First-principles data

At the PET-OMAD-S (machine-learned potential) level, NaLaS2 [R-3m] shows a bulk modulus of 64 GPa.
At the PBEsol level, marcasite-type OsP2 shows a bulk modulus of 230 GPa.
According to r²SCAN, trigonal Al3CuCo [P3m1] has a bulk modulus of 136 GPa.
At the PET-MAD-S 1.6 (machine-learned potential) level, tetragonal ordered Nb0.25Ta0.75 [P4/mmm] shows a bulk modulus of 127 GPa.